Calculated properties

Crystal; Symmetry; Theory; ΔEf [eV atom⁻¹]
YTiNbIr2; I-4m2; RPA@r²SCAN; -0.68